Computed values

Formula; Case; Theory; ⁷³Ge quadrupolar coupling constant [MHz]; Local spin population from Voronoi analysis [electrons]
α-quartz germanium dioxide; N atom occupying an O lattice site adjacent to a N atom occupying an O lattice site, charge +1, spin 1/2, about C1 symmetry, nucleus: Ge with 3 O at 1.72 to 1.75 Å and 1 N at 1.96 Å, 3.04 Å from the atom with the most spin; DD-PBE0 on HSE06 geometries; -32.2; 0.008